DFT results

Within HISS, a-In-Ga-Zn-O (In:Ga:Zn = 2:3:1) containing an H_i defect (remark: a learned potential made the glass; the activation energy is too high, to judge by measurements) is found to have a spread (σ) between samples of the long-range migration energy barrier from the most stable site, charge +1 of 0.14 eV.
Within HISS, H interstitial in amorphous Sn-Zn-O (Sn:Zn = 1:1) (remark: a learned potential made the glass; the activation energy is too high, to judge by measurements on In-Ga-Zn oxides) is found to have a spread (σ) between samples of the long-range migration energy barrier from the most stable site, charge +1 of 0.12 eV.